First-principles data

* Ta2TeO8 (#14), temperature: 300: Boltzmann equation in PET-MAD, on a structure that the potential relaxed and DFT didn't mean lattice thermal conductivity κ_L at 300 K (BTE, machine learning potential) 12.47 W/m·K, largest principal value of the lattice thermal conductivity tensor at 300 K (machine learning interatomic potential, phonon BTE) 16.98 W/m·K, MLIP-BTE phonon thermal conductivity at 300 K, minimised over all directions 6.53 W/m·K, κ_L anisotropy (max/min) at 300 K from the phonon BTE with an ML potential 2.60, isotopically pure mean κ_L at 300 K (MLIP, BTE) 12.60 W/m·K, mean relative phonon linewidth at 300 K (BTE, machine-learning potential) 1.43 %
* SrCdO2 (R-3m): HSE06 with spin-orbit coupling where it matters, over all directions effective mass of electrons 0.57 m0
* Bi11La13O24Se12 (#38): HSE06 computed band gap 2.76 eV
* Bi3LaGe3Se9S3 (#161): HSE06 computed band gap 1.89 eV
* Sr2Be2Al2O7 (R-3m): r2SCAN+rVV10 magnetic moment 0.00 Bohr magnetons per atom
* ordered Ba0.5Sr1.5ScGaO5 (#1): r²SCAN modulus of rigidity (G) 61 GPa, elastic modulus 157 GPa
* GeTe3O8 (#206): r²SCAN electron DOS mass 1.24 m0, hole density-of-states effective mass 13.37 m0, minimum CB to CB+1 separation ΔE_min around the CBM 0.07 eV, m*_e along the lightest axis 1.33 m0, heaviest principal electron mass 1.33 m0, energy separation between the CBM and the opposite-spin conduction band edge 0.00 eV
* InPb2TlSe4 (#12), (100) face: r²SCAN E_surf 0.21 J/m^2
* ordered CuBSe1.5S0.5 (#5): r²SCAN κ_L along the highest-κ direction at 300 K (r2SCAN, BTE) 7.54 W/m·K
* SnMg3SrN4 (#84): r2SCANh average volume per atom 14.0 Å^3/atom
* cubic Ti3Sb, (221) face: r²SCAN workfunction 3.71 eV
* Cr2MnO6 (#136), (110) face: r²SCAN workfunction 6.45 eV